Calculated properties

HSE06 on r²SCAN geometries gives a Ga atom (with a share of the trapped electrons; neighbours O at 1.87, 1.87 and 1.92 Å; nearest metal In at 2.61 Å; 1.47 Å from the defect) at an O vacancy (charge 0; the missing O was bonded to 1 In, 1 Ga and 1 Zn; nearest metals Ga at 1.5 Å, Zn at 1.8 Å, In at 1.8 Å, In at 3.4 Å and Zn at 3.4 Å) in melt-quenched amorphous InGaZnO$_4$ (quench rate 3 K/ps) (remark: such values missed their lab check; a learned potential made the glass) a quadrupole coupling C_Q of ⁷¹Ga of -21.1 MHz and a field-gradient asymmetry η of 0.18. LAK on r²SCAN geometries predicts that a Ga atom (bonded to 5 O; to 4 O without the defect; 3.20 Å from the defect) at an O vacancy holding one H (charge +1; as H on metal; the missing O was bonded to 3 Ga; nearest metals Ga at 1.7 Å, Ga at 1.9 Å, Ga at 2.1 Å, Ga at 3.3 Å and Ga at 3.4 Å) in Ga$_2$O$_3$ in the amorphous phase (remark: such values missed their lab check; a learned potential made the glass) has a quadrupole coupling C_Q of ⁷¹Ga of -6.2 MHz.